Computed values

We ran PBE on GeNiSi [F-43m, No. 216] and found that its atomic volume is 14.9 Å³/atom.
When the (010) face of CoPdAs [Pnma, No. 62] (7.4 Å film) is calculated with PBEsol (remark: doubtful: it includes the strain energy of another functional's geometry), the surface energy is 1.68 J/m^2.